First-principles data

HLE17 run on InScYN3 [I4mm, No. 107], +1.6% biaxial strain in the (001) plane finished: calculated smallest direct gap = 1.165 eV